Relaxed structures from a DFT study of Be on Ga's site next to C on O's site in Ga2O3 (C2/m)

They can include metastable forms and reference structures, such as a clean host or a free molecule. Learned potentials proposed many of the starting structures, and made any amorphous part.

A periodic cell (BeCGa67O101, charge +3), relaxed in HSE06:
170
Lattice="-3.3664 -4.563 -11.2802 -1.3865 -12.168 5.6401 -10.8923 6.084 -5.6401" pbc="T T T"
Ga -13.553 1.53 -15.259
O -13.132 -4.546 -13.467
O -13.137 -1.524 -13.483
O -13.118 1.506 -13.486
Ga -10.192 -3.015 -12.901
Ga -10.168 0.026 -12.93
O -9.212 -4.546 -12.609
O -9.188 -1.496 -12.626
Ga -13.482 -6.051 -12.311
Ga -13.462 -3.032 -12.317
Ga -13.445 -0.01 -12.332
O -5.391 -4.576 -11.689
O -11.528 0.004 -11.654
O -11.567 -6.056 -11.624
O -11.55 -3.039 -11.62
O -7.428 -6.108 -11.007
O -13.635 -7.585 -10.908
O -13.632 -4.546 -10.911
O -7.451 -3.067 -10.916
O -13.616 -1.519 -10.912
Ga -5.507 -6.08 -10.355
Ga -11.699 1.494 -10.265
Ga -11.692 -10.625 -10.225
Ga -11.764 -7.588 -10.242
Ga -11.722 -4.562 -10.227
Ga -5.578 -3.084 -10.232
Ga -11.705 -1.544 -10.225
O -9.845 -7.604 -9.971
O -3.613 -6.071 -9.978
O -9.751 -10.612 -9.85
O -9.778 -1.579 -9.877
O -9.762 1.473 -9.937
Ga -8.807 -9.079 -9.808
Ga -8.812 -6.127 -9.81
O -9.77 -4.605 -9.823
Ga -8.762 -3.082 -9.581
Ga -8.823 -0.06 -9.564
O -5.734 -7.619 -9.275
O -12.007 -12.131 -9.062
O -12.048 -9.109 -9.076
O -12.063 -6.083 -9.073
O -5.924 -4.618 -9.11
O -12.035 -3.064 -9.059
O -12.009 -0.014 -9.088
O -11.913 3.053 -9.142
O -5.94 -1.59 -9.038
O -8.014 -8.727 -8.072
O -8.016 -6.489 -8.07
O -8.328 -12.129 -7.8
O -8.327 -3.096 -7.787
O -8.317 -0.007 -7.812
C -7.499 -7.607 -7.717
Ga -5.435 -7.612 -7.462
Ga -11.526 3.038 -7.354
Ga -5.468 -13.681 -7.303
Ga -5.505 -10.627 -7.335
Ga -11.581 -9.104 -7.323
Ga -11.583 -6.102 -7.323
Ga -5.499 -4.606 -7.328
Ga -11.56 -3.062 -7.295
Ga -5.462 -1.568 -7.266
Ga -11.547 -0.014 -7.317
O -10.538 4.567 -7.086
O -4.518 -12.138 -7.003
O -10.531 -10.596 -7.037
O -4.517 -9.11 -7.003
O -10.543 -7.603 -7.014
O -4.506 -6.118 -7.006
O -10.542 -4.608 -7.025
O -4.5 -3.103 -6.995
O -10.57 -1.543 -6.997
O -10.553 1.511 -7.048
Ga -8.671 -13.722 -6.692
Ga -2.566 -3.061 -6.707
Ga -8.667 -1.508 -6.67
Ga -8.668 1.513 -6.625
Ga -8.731 -10.742 -6.509
Ga -8.737 -4.479 -6.503
O -6.807 -13.685 -5.987
O -6.879 -10.509 -6.027
O -12.917 -9.126 -6.036
O -12.922 -6.104 -6.032
O -6.879 -4.714 -6.028
O -6.805 -1.55 -5.967
O -6.785 1.524 -5.955
Be -9.675 -7.608 -5.715
O -8.896 -9.035 -5.272
O -8.905 -6.176 -5.271
O -2.708 -4.577 -5.293
O -2.712 -1.542 -5.304
O -8.83 0 -5.253
O -8.819 3.059 -5.253
O -8.842 -12.184 -5.213
O -8.852 -3.036 -5.204
Ga -13.094 -7.614 -4.673
Ga -6.928 3.067 -4.558
Ga -6.977 -12.268 -4.518
Ga -7.025 -9.255 -4.472
O -10.952 -7.613 -4.461
Ga -7.028 -5.964 -4.479
Ga -6.972 -2.946 -4.519
Ga -6.958 0.048 -4.547
O -5.059 -15.218 -4.279
O -5.088 -12.164 -4.273
O -5.118 -9.126 -4.319
O -5.12 -6.096 -4.332
O -11.173 -4.531 -4.292
O -5.077 -3.046 -4.291
O -11.198 -1.498 -4.269
O -5.048 0.014 -4.274
O -11.142 1.511 -4.326
Ga -4.094 -13.688 -3.981
Ga -4.093 -10.64 -3.996
Ga -4.104 -7.61 -4.019
Ga -4.089 -4.579 -4.05
Ga -4.07 -1.518 -4.031
Ga -10.183 0.004 -3.967
Ga -10.194 3.044 -3.986
Ga -10.203 -9.215 -3.856
Ga -10.22 -6.007 -3.859
Ga -10.23 -3 -3.924
O -7.274 -7.605 -3.529
O -7.359 -10.723 -3.385
O -7.36 -4.489 -3.397
O -7.318 -1.462 -3.392
O -7.28 1.561 -3.395
O -3.61 -4.588 -2.289
O -3.581 -1.511 -2.274
O -3.626 -13.704 -2.216
O -3.635 -10.651 -2.225
O -3.642 -7.619 -2.246
O -9.691 -6.065 -2.151
O -9.756 -3.016 -2.167
O -3.571 1.519 -2.221
O -9.674 -9.128 -2.147
Ga -6.841 -7.606 -1.678
Ga -6.842 -10.682 -1.605
Ga -6.847 -4.528 -1.624
Ga -6.847 -1.491 -1.627
O -5.864 -12.207 -1.369
O -5.872 -9.136 -1.419
O -5.873 -6.071 -1.411
O -11.989 -4.553 -1.39
O -5.841 -3.017 -1.389
Ga -3.891 -3.048 -1.16
Ga -3.944 -12.178 -1.071
Ga -3.94 -9.131 -1.066
Ga -3.93 -6.092 -1.11
Ga -3.922 -0.01 -1.094
Ga -10.052 -7.595 -0.976
Ga -10.09 -4.537 -1.001
O -2.014 -3.053 -0.496
O -2.034 -9.145 -0.383
O -8.153 -7.58 -0.353
O -2.031 -6.097 -0.415
O -8.185 -4.543 -0.34
O -4.093 -10.664 0.346
O -4.094 -7.604 0.337
O -4.071 -4.556 0.259
O -10.22 -6.064 0.377
Ga -2.142 -4.597 0.921
Ga -2.212 -10.64 1.025
Ga -2.214 -7.606 1.032
O -6.396 -9.096 1.38
Ga -5.435 -10.637 1.646
Ga -5.393 -7.586 1.686
O -2.427 -12.201 2.156
O -2.552 -9.127 2.195
O -2.567 -6.062 2.161
Ga -2.055 -12.174 3.954

A periodic cell (BeCGa67O101, charge +1), relaxed in HSE06:
170
Lattice="-3.3664 -4.563 -11.2802 -1.3865 -12.168 5.6401 -10.8923 6.084 -5.6401" pbc="T T T"
Ga -13.547 1.522 -15.279
O -13.093 -4.58 -13.454
O -13.108 -1.509 -13.504
O -13.09 1.536 -13.503
Ga -10.169 -3.009 -12.973
Ga -10.2 0.062 -12.961
O -9.22 -1.475 -12.654
O -9.236 -4.553 -12.618
Ga -13.418 -3.021 -12.36
Ga -13.454 -6.102 -12.296
Ga -13.411 0.025 -12.344
O -11.534 -3.025 -11.683
O -11.54 0.012 -11.656
O -11.527 -6.096 -11.569
O -5.429 -4.563 -11.619
O -13.602 -7.608 -10.912
O -7.481 -6.095 -10.901
O -7.482 -3.045 -10.902
O -13.58 -1.535 -10.926
O -13.541 -4.63 -10.841
Ga -11.697 -7.794 -10.374
Ga -11.656 -4.461 -10.362
Ga -11.695 1.549 -10.267
Ga -5.578 -6.083 -10.226
Ga -5.587 -3.045 -10.213
Ga -11.709 -1.485 -10.227
O -9.795 -7.681 -9.967
O -3.659 -6.081 -9.918
O -9.832 -4.6 -9.863
O -9.8 -1.534 -9.917
O -9.785 1.519 -9.933
Ga -8.797 -9.175 -9.646
Ga -8.85 -6.142 -9.641
Ga -8.823 -3.061 -9.61
Ga -8.816 -0.009 -9.618
O -12.134 -9.273 -9.21
O -12.064 -12.217 -9.09
O -5.902 -7.609 -9.063
O -5.928 -4.57 -9.059
O -12.021 -3.056 -9.092
O -5.92 -1.517 -9.067
O -12.044 0.024 -9.085
O -12.027 3.056 -9.09
O -11.812 -6.563 -8.84
O -8.376 -12.143 -7.84
O -8.427 -9.083 -7.844
O -8.495 -6.142 -7.836
O -8.394 -3.074 -7.833
O -8.362 -0.017 -7.845
C -11.459 -7 -7.707
Ga -11.666 -9.01 -7.439
Ga -5.456 -13.685 -7.273
Ga -5.457 -10.649 -7.296
Ga -5.342 -7.604 -7.323
Ga -5.444 -4.555 -7.293
Ga -11.622 -3.037 -7.294
Ga -5.444 -1.512 -7.293
Ga -11.592 0.005 -7.305
Ga -11.603 3.036 -7.309
O -10.648 -10.54 -7.052
O -4.469 -12.164 -6.985
O -4.426 -9.151 -6.996
O -4.426 -6.061 -7.012
O -4.457 -3.034 -7.01
O -10.617 -1.52 -7.02
O -10.607 1.523 -7.012
O -10.609 4.552 -7.037
O -10.675 -4.532 -6.86
Ga -8.698 -13.673 -6.683
Ga -8.736 -10.628 -6.687
Ga -8.456 -7.608 -6.653
Ga -8.754 -4.574 -6.675
Ga -2.539 -3.029 -6.693
Ga -8.708 -1.534 -6.681
Ga -8.694 1.512 -6.706
Be -11.586 -5.723 -6.607
O -6.815 -13.682 -5.993
O -6.812 -10.619 -6.009
O -12.942 -9.107 -6.025
O -6.684 -7.602 -6.009
O -6.814 -4.594 -6.025
O -6.803 -1.535 -6.007
O -6.804 1.51 -6.018
O -12.926 -5.957 -5.876
O -8.863 -12.141 -5.28
O -8.844 -9.07 -5.314
O -8.845 -6.133 -5.306
O -2.697 -4.551 -5.288
O -8.85 -3.051 -5.263
O -2.706 -1.494 -5.273
O -8.855 -0.013 -5.273
O -8.851 3.026 -5.303
Ga -6.966 -12.169 -4.593
Ga -6.915 -9.148 -4.577
Ga -13.109 -7.577 -4.589
Ga -6.907 -6.072 -4.598
Ga -6.959 -3.042 -4.607
Ga -6.971 -0.02 -4.599
Ga -6.962 3.007 -4.61
O -11.157 -7.594 -4.44
O -5.05 -15.213 -4.265
O -5.046 -12.166 -4.266
O -5.009 -9.137 -4.268
O -5.008 -6.083 -4.271
O -5.04 -3.047 -4.276
O -5.062 -0.011 -4.261
O -11.175 1.515 -4.251
O -11.187 -4.575 -4.206
O -11.184 -1.521 -4.249
Ga -4.064 -13.695 -3.972
Ga -4.042 -10.66 -3.95
Ga -10.205 -9.119 -4.018
Ga -4.026 -7.609 -3.979
Ga -10.18 -6.096 -3.986
Ga -4.028 -4.555 -3.985
Ga -10.198 -3.044 -3.97
Ga -4.057 -1.521 -3.977
Ga -10.186 -0.007 -3.961
Ga -10.19 3.046 -4.006
O -7.264 -7.606 -3.462
O -7.294 -4.572 -3.465
O -7.298 -10.646 -3.435
O -7.306 -1.532 -3.424
O -7.304 1.504 -3.446
O -3.586 -13.664 -2.2
O -3.564 -10.648 -2.185
O -9.754 -9.13 -2.243
O -3.574 -7.608 -2.205
O -9.734 -6.121 -2.23
O -3.588 -4.555 -2.205
O -9.739 -3.042 -2.19
O -3.613 -1.515 -2.196
O -3.63 1.528 -2.191
Ga -6.83 -10.65 -1.656
Ga -6.822 -7.609 -1.678
Ga -6.805 -4.571 -1.706
Ga -6.841 -1.518 -1.654
O -5.838 -12.163 -1.367
O -5.839 -9.128 -1.386
O -5.832 -6.09 -1.392
O -12.003 -4.566 -1.355
O -5.852 -3.04 -1.382
Ga -10.09 -7.631 -1.065
Ga -3.919 -6.086 -1.052
Ga -10.096 -4.6 -1.09
Ga -3.909 -12.148 -1.021
Ga -3.929 -9.12 -1.026
Ga -3.934 -3.041 -1.045
Ga -3.945 0.003 -1.035
O -8.188 -4.612 -0.46
O -8.179 -7.633 -0.392
O -2.036 -6.076 -0.361
O -2.045 -3.037 -0.36
O -2.059 -9.093 -0.34
O -10.261 -6.127 0.303
O -4.125 -10.624 0.385
O -4.099 -7.596 0.366
O -4.082 -4.571 0.359
Ga -2.204 -7.599 1.046
Ga -8.351 -6.187 0.996
Ga -2.193 -4.565 1.04
Ga -2.251 -10.633 1.128
O -6.431 -6.117 1.347
O -6.443 -9.137 1.368
Ga -5.466 -10.657 1.669
Ga -5.44 -7.627 1.657
O -2.56 -9.105 2.237
O -2.549 -6.075 2.212
O -2.572 -12.176 2.259
Ga -2.098 -12.177 4.018

A periodic cell (BeCGa67O101, charge -1), relaxed in HSE06:
170
Lattice="-3.3664 -4.563 -11.2802 -1.3865 -12.168 5.6401 -10.8923 6.084 -5.6401" pbc="T T T"
Ga -13.558 1.514 -15.272
O -13.112 -4.578 -13.502
O -13.143 -1.548 -13.533
O -13.117 1.52 -13.493
Ga -10.214 -3.039 -12.953
Ga -10.243 -0.029 -12.883
O -9.22 -4.552 -12.653
O -9.219 -1.524 -12.64
Ga -13.455 -0.02 -12.354
Ga -13.431 -6.096 -12.331
Ga -13.447 -3.051 -12.342
O -5.412 -4.566 -11.652
O -11.561 -3.073 -11.663
O -11.634 -0.14 -11.708
O -11.547 -6.09 -11.648
O -13.585 -7.62 -10.9
O -7.462 -6.085 -10.906
O -13.61 -4.579 -10.922
O -7.46 -3.049 -10.912
O -13.633 -1.559 -10.927
C -9.727 1.651 -10.428
Ga -11.731 -10.645 -10.236
Ga -11.702 -7.613 -10.213
Ga -5.571 -6.094 -10.237
Ga -11.71 -4.566 -10.247
Ga -5.568 -3.05 -10.242
Ga -11.719 -1.524 -10.245
Ga -11.685 1.541 -10.212
O -9.789 -7.6 -9.909
O -3.66 -6.091 -9.921
O -9.793 -4.565 -9.906
O -9.808 -1.531 -9.911
Ga -8.866 0.088 -9.694
Ga -8.824 -9.13 -9.601
Ga -8.802 -6.081 -9.598
Ga -8.815 -3.028 -9.617
O -5.907 -7.618 -9.071
O -12.044 -6.084 -9.077
O -5.904 -4.572 -9.079
O -12.061 -3.052 -9.084
O -5.876 -1.537 -9.075
O -12.096 -0.019 -9.076
O -12.136 3.067 -9.068
O -11.995 -12.142 -9.035
O -11.97 -9.15 -9.011
O -8.376 -0.015 -7.903
O -8.475 -12.104 -7.81
O -8.467 -9.161 -7.802
O -8.349 -6.095 -7.825
O -8.347 -3.044 -7.841
Ga -5.444 -10.662 -7.293
Ga -5.451 -7.613 -7.292
Ga -11.594 -6.057 -7.3
Ga -5.455 -4.567 -7.303
Ga -11.596 -3.036 -7.311
Ga -5.445 -1.519 -7.298
Ga -11.608 -0.008 -7.314
Ga -11.594 3.048 -7.327
Ga -11.617 -9.065 -7.217
O -10.608 1.515 -7.091
O -4.453 -12.183 -7.016
O -4.466 -9.138 -7.021
O -10.599 -7.568 -7.008
O -4.468 -6.087 -7.013
O -10.599 -4.546 -7.015
O -4.471 -3.047 -7.005
O -10.613 -1.52 -7.008
O -10.607 4.56 -7.001
Ga -8.668 1.558 -6.852
Ga -8.683 -13.672 -6.671
Ga -8.684 -4.563 -6.675
Ga -2.567 -3.023 -6.698
Ga -8.693 -1.505 -6.708
Ga -8.7 -7.614 -6.614
Ga -8.656 -10.614 -6.544
O -10.791 -10.631 -6.431
O -13.031 -8.97 -6.073
O -6.78 -13.708 -6.023
O -6.776 -10.646 -5.995
O -6.783 -7.588 -5.997
O -12.935 -6.051 -6.01
O -6.786 -4.553 -5.999
O -6.797 -1.515 -6.013
O -6.82 1.535 -6.046
O -8.783 -12.216 -5.276
O -8.835 -6.065 -5.264
O -2.677 -4.559 -5.281
O -8.843 -3.045 -5.273
O -2.732 -1.474 -5.279
O -8.85 -0.014 -5.302
O -8.847 3.05 -5.333
O -8.848 -9.071 -5.223
Ga -6.945 -12.177 -4.579
Ga -13.033 -7.626 -4.591
Ga -6.941 -6.066 -4.589
Ga -6.95 -3.032 -4.595
Ga -6.983 0.011 -4.619
Ga -6.975 3.052 -4.618
Ga -7.01 -9.103 -4.545
O -5.045 -15.219 -4.284
O -5.039 -12.165 -4.295
O -5.064 -9.121 -4.262
O -11.131 -7.694 -4.278
O -5.022 -6.061 -4.265
O -11.174 -4.597 -4.268
O -5.03 -3.033 -4.264
O -11.181 -1.549 -4.266
O -5.067 0.018 -4.268
O -11.182 1.497 -4.316
Be -10.237 -9.076 -4.106
Ga -4.067 -13.69 -3.998
Ga -4.066 -10.637 -3.985
Ga -4.067 -7.605 -3.98
Ga -10.209 -6.161 -3.992
Ga -4.017 -4.547 -3.981
Ga -10.188 -3.077 -3.979
Ga -4.054 -1.498 -3.983
Ga -10.187 -0.022 -4.006
Ga -10.198 3.025 -4.037
O -7.308 1.538 -3.452
O -7.263 -10.656 -3.429
O -7.255 -7.565 -3.411
O -7.278 -4.547 -3.426
O -7.293 -1.511 -3.439
O -9.836 -9.146 -2.418
O -3.643 -13.668 -2.228
O -3.613 -10.645 -2.205
O -3.618 -7.603 -2.196
O -9.729 -6.093 -2.213
O -3.607 -4.556 -2.189
O -9.736 -3.064 -2.197
O -3.619 -1.502 -2.198
O -3.608 1.541 -2.207
Ga -6.827 -10.643 -1.66
Ga -6.832 -4.552 -1.652
Ga -6.835 -1.513 -1.664
Ga -6.821 -7.594 -1.64
O -5.856 -12.164 -1.362
O -5.847 -9.121 -1.353
O -11.978 -4.578 -1.371
O -5.848 -3.031 -1.362
O -5.849 -6.07 -1.336
Ga -10.061 -7.686 -1.202
Ga -3.938 -12.172 -1.033
Ga -3.935 -9.129 -1.04
Ga -3.936 -6.081 -1.036
Ga -10.069 -4.592 -1.035
Ga -3.933 -3.03 -1.042
Ga -3.94 0.015 -1.042
O -2.046 -9.12 -0.367
O -8.201 -7.623 -0.383
O -2.049 -6.09 -0.361
O -2.042 -3.045 -0.367
O -8.172 -4.563 -0.346
O -4.1 -10.634 0.372
O -4.103 -7.603 0.386
O -10.219 -6.059 0.383
O -4.102 -4.565 0.388
Ga -2.196 -10.66 1.042
Ga -2.202 -7.615 1.048
Ga -2.208 -4.573 1.048
O -6.444 -9.118 1.365
O -6.453 -6.083 1.387
Ga -5.453 -10.637 1.657
Ga -5.459 -7.597 1.673
O -2.523 -12.179 2.199
O -2.542 -9.136 2.205
O -2.542 -6.096 2.212
Ga -2.082 -12.176 3.976
Ga -2.067 -9.143 3.976

A periodic cell (BeCGa67O101, charge +3), relaxed in DD-r2SCAN (26.5% exact exchange):
170
Lattice="-3.3153 -4.5262 -11.2031 -1.3831 -12.0698 5.6015 -10.7797 6.0349 -5.6015" pbc="T T T"
Ga -13.396 1.518 -15.156
O -12.977 -4.511 -13.38
O -12.985 -1.512 -13.393
O -12.964 1.495 -13.395
Ga -10.079 -2.992 -12.818
Ga -10.058 0.026 -12.846
O -9.103 -4.51 -12.53
O -9.079 -1.484 -12.547
Ga -13.332 -6.005 -12.231
Ga -13.31 -3.009 -12.235
Ga -13.294 -0.009 -12.248
O -5.321 -4.538 -11.605
O -11.399 0.002 -11.573
O -11.436 -6.009 -11.546
O -11.42 -3.016 -11.541
O -7.346 -6.059 -10.927
O -13.493 -7.526 -10.843
O -13.487 -4.509 -10.844
O -7.367 -3.041 -10.848
O -13.47 -1.507 -10.843
Ga -5.446 -6.031 -10.279
Ga -11.569 -10.543 -10.159
Ga -11.639 -7.528 -10.177
Ga -11.598 -4.524 -10.163
Ga -5.511 -3.059 -10.165
Ga -11.581 -1.531 -10.157
Ga -11.576 1.483 -10.194
O -9.74 -7.544 -9.899
O -3.569 -6.023 -9.905
O -9.658 1.461 -9.87
O -9.65 -10.529 -9.784
O -9.669 -4.565 -9.76
O -9.674 -1.565 -9.812
Ga -8.71 -9.009 -9.731
Ga -8.715 -6.076 -9.734
Ga -8.662 -3.056 -9.52
Ga -8.718 -0.059 -9.505
O -5.687 -7.557 -9.199
O -11.797 3.028 -9.076
O -11.891 -12.036 -9.003
O -11.934 -9.037 -9.021
O -11.947 -6.034 -9.017
O -5.865 -4.581 -9.045
O -11.917 -3.038 -9
O -5.878 -1.575 -8.981
O -11.891 -0.014 -9.026
O -7.947 -8.661 -7.996
O -7.949 -6.432 -7.995
O -8.23 -12.027 -7.753
O -8.221 -0.008 -7.765
O -8.23 -3.074 -7.741
C -7.43 -7.545 -7.636
Ga -5.367 -7.55 -7.406
Ga -5.409 -13.573 -7.257
Ga -5.444 -10.545 -7.284
Ga -11.473 -9.033 -7.28
Ga -11.474 -6.052 -7.28
Ga -5.438 -4.564 -7.277
Ga -11.433 -0.016 -7.267
Ga -11.413 3.012 -7.301
Ga -11.447 -3.039 -7.249
Ga -5.404 -1.552 -7.222
O -4.459 -12.043 -6.961
O -10.423 -10.51 -6.996
O -4.459 -9.04 -6.957
O -10.441 -7.542 -6.976
O -4.447 -6.065 -6.958
O -10.433 -4.573 -6.985
O -4.442 -3.074 -6.952
O -10.459 -1.532 -6.955
O -10.443 1.498 -7.002
O -10.43 4.529 -7.039
Ga -2.528 -3.035 -6.66
Ga -8.578 -13.607 -6.649
Ga -8.575 -1.5 -6.628
Ga -8.575 1.499 -6.584
Ga -8.636 -10.645 -6.478
Ga -8.642 -4.453 -6.472
O -6.799 -10.43 -5.983
O -12.785 -9.054 -5.991
O -12.789 -6.053 -5.989
O -6.799 -4.671 -5.984
O -6.731 -13.575 -5.948
O -6.73 -1.537 -5.929
O -6.71 1.51 -5.915
Be -9.573 -7.547 -5.688
O -2.677 -4.54 -5.259
O -2.678 -1.529 -5.27
O -8.754 -12.083 -5.19
O -8.804 -8.965 -5.241
O -8.812 -6.125 -5.24
O -8.764 -3.015 -5.182
O -8.743 -0.002 -5.225
O -8.732 3.033 -5.225
Ga -12.959 -7.553 -4.639
Ga -6.906 -12.165 -4.496
Ga -6.957 -5.918 -4.451
Ga -6.902 -2.928 -4.497
Ga -6.888 0.043 -4.522
Ga -6.86 3.04 -4.531
Ga -6.953 -9.179 -4.444
O -10.856 -7.552 -4.428
O -5.065 -9.051 -4.29
O -5.067 -6.049 -4.302
O -11.065 -4.494 -4.265
O -5.024 -3.024 -4.26
O -11.037 1.501 -4.293
O -5.008 -15.095 -4.249
O -5.035 -12.064 -4.244
O -11.09 -1.485 -4.24
O -4.996 0.011 -4.243
Ga -4.044 -13.577 -3.956
Ga -4.042 -10.553 -3.971
Ga -4.051 -7.55 -3.991
Ga -4.04 -4.544 -4.02
Ga -4.02 -1.509 -4.003
Ga -10.086 3.019 -3.961
Ga -10.121 -2.975 -3.905
Ga -10.078 0.005 -3.943
Ga -10.1 -9.141 -3.835
Ga -10.116 -5.959 -3.839
O -7.209 -7.545 -3.506
O -7.292 -10.637 -3.365
O -7.293 -4.455 -3.377
O -7.253 -1.455 -3.375
O -7.216 1.545 -3.376
O -3.568 -4.551 -2.27
O -3.538 -1.5 -2.256
O -3.579 -13.593 -2.203
O -3.59 -10.565 -2.212
O -3.597 -7.557 -2.232
O -9.653 -2.995 -2.159
O -3.528 1.508 -2.209
O -9.573 -9.054 -2.137
O -9.589 -6.019 -2.143
Ga -6.781 -7.545 -1.67
Ga -6.78 -10.596 -1.599
Ga -6.785 -4.492 -1.617
Ga -6.787 -1.48 -1.622
O -5.804 -12.108 -1.364
O -5.813 -9.063 -1.414
O -5.815 -6.023 -1.406
O -11.873 -4.519 -1.386
O -5.784 -2.993 -1.382
Ga -3.904 -12.08 -1.064
Ga -3.902 -9.058 -1.061
Ga -3.893 -6.044 -1.101
Ga -3.857 -3.023 -1.146
Ga -3.884 -0.008 -1.086
Ga -9.956 -7.535 -0.974
Ga -9.992 -4.502 -0.999
O -1.996 -3.029 -0.481
O -2.015 -9.07 -0.38
O -2.013 -6.048 -0.408
O -8.075 -7.521 -0.35
O -8.107 -4.508 -0.339
O -4.06 -10.577 0.338
O -4.062 -7.542 0.329
O -4.04 -4.519 0.262
O -10.131 -6.018 0.367
Ga -2.132 -4.558 0.919
Ga -2.197 -10.554 1.015
Ga -2.199 -7.543 1.022
O -6.343 -9.025 1.371
Ga -5.384 -10.553 1.634
Ga -5.344 -7.527 1.671
O -2.419 -12.101 2.141
O -2.559 -6.012 2.148
O -2.542 -9.053 2.177
Ga -2.052 -12.076 3.926

A periodic cell (BeCGa67O101, charge +1), relaxed in DD-r2SCAN (26.5% exact exchange):
170
Lattice="-3.3153 -4.5262 -11.2031 -1.3831 -12.0698 5.6015 -10.7797 6.0349 -5.6015" pbc="T T T"
Ga -13.388 1.511 -15.17
O -12.938 -4.543 -13.359
O -12.954 -1.498 -13.407
O -12.937 1.524 -13.407
Ga -10.059 -2.984 -12.878
Ga -10.087 0.063 -12.871
O -9.111 -1.462 -12.567
O -9.126 -4.516 -12.532
Ga -13.268 -2.999 -12.268
Ga -13.263 0.023 -12.256
Ga -13.304 -6.052 -12.209
O -11.404 -3.003 -11.591
O -11.409 0.012 -11.57
O -11.397 -6.048 -11.483
O -5.357 -4.525 -11.535
O -13.438 -1.521 -10.851
O -13.459 -7.546 -10.839
O -7.394 -6.045 -10.828
O -13.399 -4.592 -10.766
O -7.396 -3.019 -10.829
Ga -11.57 -7.724 -10.297
Ga -11.533 -4.434 -10.274
Ga -5.51 -6.033 -10.154
Ga -11.582 -1.475 -10.156
Ga -11.57 1.536 -10.194
Ga -5.52 -3.02 -10.143
O -9.686 -7.619 -9.895
O -9.679 1.507 -9.86
O -3.61 -6.031 -9.843
O -9.722 -4.561 -9.791
O -9.693 -1.521 -9.843
Ga -8.693 -9.102 -9.577
Ga -8.746 -6.092 -9.573
Ga -8.718 -3.035 -9.541
Ga -8.713 -0.009 -9.549
O -12.015 -9.194 -9.144
O -11.943 -12.116 -9.025
O -5.84 -7.547 -8.997
O -5.866 -4.533 -8.995
O -11.903 -3.031 -9.026
O -5.858 -1.504 -9.003
O -11.924 0.023 -9.02
O -11.907 3.032 -9.027
O -11.691 -6.496 -8.781
O -8.278 -12.044 -7.784
O -8.329 -9.008 -7.788
O -8.395 -6.091 -7.781
O -8.289 -3.045 -7.778
O -8.262 -0.015 -7.789
C -11.327 -6.941 -7.654
Ga -11.552 -8.939 -7.387
Ga -5.286 -7.543 -7.268
Ga -11.477 0.007 -7.253
Ga -11.488 3.013 -7.257
Ga -5.398 -13.573 -7.221
Ga -5.399 -10.563 -7.243
Ga -5.386 -4.517 -7.241
Ga -11.508 -3.007 -7.242
Ga -5.386 -1.498 -7.242
O -10.535 -10.453 -7.004
O -4.372 -6.012 -6.963
O -4.402 -3.008 -6.962
O -10.503 -1.504 -6.971
O -10.494 1.513 -6.964
O -10.496 4.516 -6.99
O -4.414 -12.065 -6.937
O -4.371 -9.078 -6.946
O -10.555 -4.484 -6.814
Ga -8.6 1.5 -6.655
Ga -8.604 -13.563 -6.634
Ga -8.642 -10.542 -6.638
Ga -8.372 -7.544 -6.604
Be -11.457 -5.67 -6.558
Ga -8.654 -4.533 -6.629
Ga -2.504 -3.004 -6.644
Ga -8.613 -1.519 -6.632
O -6.738 -10.532 -5.963
O -12.805 -9.032 -5.98
O -6.613 -7.54 -5.961
O -6.739 -4.557 -5.978
O -6.727 -1.521 -5.959
O -6.727 1.498 -5.97
O -6.74 -13.57 -5.946
O -12.794 -5.912 -5.835
O -8.758 -8.994 -5.278
O -8.759 -6.083 -5.27
O -2.666 -4.513 -5.252
O -8.762 3.002 -5.266
O -8.775 -12.042 -5.245
O -8.76 -3.023 -5.227
O -2.674 -1.483 -5.24
O -8.766 -0.011 -5.237
Ga -6.897 -12.07 -4.559
Ga -12.978 -7.515 -4.557
Ga -6.839 -6.023 -4.564
Ga -6.888 -3.016 -4.572
Ga -6.899 -0.018 -4.565
Ga -6.892 2.984 -4.576
Ga -6.849 -9.072 -4.544
O -11.048 -7.531 -4.396
O -4.999 -15.09 -4.231
O -4.997 -12.068 -4.233
O -4.961 -9.061 -4.234
O -4.957 -6.033 -4.236
O -11.077 -4.537 -4.174
O -4.989 -3.022 -4.242
O -11.075 -1.507 -4.213
O -5.009 -0.012 -4.227
O -11.066 1.504 -4.216
Ga -10.099 -9.045 -3.985
Ga -10.072 -6.045 -3.952
Ga -3.979 -4.518 -3.954
Ga -10.083 3.022 -3.973
Ga -4.017 -13.584 -3.943
Ga -3.998 -10.572 -3.922
Ga -3.979 -7.547 -3.948
Ga -10.091 -3.018 -3.94
Ga -4.007 -1.509 -3.948
Ga -10.079 -0.006 -3.93
O -7.233 -10.558 -3.409
O -7.201 -7.544 -3.435
O -7.23 -4.535 -3.438
O -7.239 -1.518 -3.398
O -7.238 1.492 -3.417
O -3.541 -13.554 -2.185
O -3.52 -10.56 -2.171
O -9.651 -9.057 -2.224
O -3.528 -7.547 -2.187
O -9.63 -6.07 -2.21
O -3.543 -4.518 -2.188
O -9.636 -3.018 -2.173
O -3.568 -1.503 -2.179
O -3.584 1.516 -2.175
Ga -6.762 -7.547 -1.664
Ga -6.745 -4.534 -1.691
Ga -6.768 -10.563 -1.642
Ga -6.781 -1.504 -1.639
O -5.777 -12.064 -1.359
O -5.781 -9.054 -1.377
O -5.774 -6.041 -1.383
O -5.794 -3.015 -1.373
O -11.886 -4.528 -1.347
Ga -9.992 -7.569 -1.054
Ga -9.998 -4.562 -1.076
Ga -3.866 -12.049 -1.015
Ga -3.89 -9.047 -1.016
Ga -3.88 -6.037 -1.042
Ga -3.896 -3.016 -1.035
Ga -3.906 0.003 -1.026
O -8.101 -7.572 -0.383
O -2.015 -6.026 -0.351
O -8.109 -4.575 -0.447
O -2.024 -3.011 -0.35
O -2.037 -9.02 -0.329
O -10.169 -6.077 0.302
O -4.089 -10.537 0.38
O -4.065 -7.533 0.362
O -4.048 -4.533 0.355
Ga -2.188 -7.535 1.043
Ga -8.276 -6.134 0.99
Ga -2.177 -4.527 1.035
Ga -2.233 -10.544 1.121
O -6.377 -6.067 1.342
O -6.387 -9.063 1.363
Ga -5.389 -7.566 1.648
Ga -5.413 -10.572 1.66
O -2.56 -12.076 2.244
O -2.55 -9.029 2.225
O -2.54 -6.023 2.201
Ga -2.091 -12.078 3.991
